Computed values

1. CaB4O7 (space group Pmn21), ion: Cu, by: interstitial: the learned potential PET-MAD (on structures that it relaxed and DFT didn't) migration energy of interstitial copper from a machine-learned potential 1.31 eV